Computed values

At the PBEsol on HSE06 geometries level, an O vacancy with added 2 F (charge +1; spin moment 1 μB; at the interface; nearest its centre are F at 1.0 Å, Hf at 1.5 Å and F at 1.6 Å) in a stack of orthorhombic Hf0.5Zr0.5O2(100)/amorphous SiO2 stack (remark: atoms' shifts narrowly missed their lab check; one small model of the interface; the alloy is an ordered stand-in) shows an initial-state Hf 4f XPS shift produced by the defect at a single atomic site 1.5 Å from its center of 0.16 eV, a defect-induced ΔE_B(O 1s) (initial state, one atom 2.4 Å from the defect center, lower of 2 distinct values there) of 0.06 eV, a defect-induced initial-state O 1s binding-energy shift for one atom 2.4 Å from the defect center (higher-valued of 2 site types at that distance) of 0.19 eV, an initial-state O 1s XPS shift produced by the defect at a single atomic site 2.7 Å from its center of 0.38 eV, an initial-state Si 2p XPS shift produced by the defect at a single atomic site 2.8 Å from its center of 0.47 eV and an initial-state O 1s XPS shift produced by the defect at a single atomic site 2.8 Å from its center of 0.15 eV.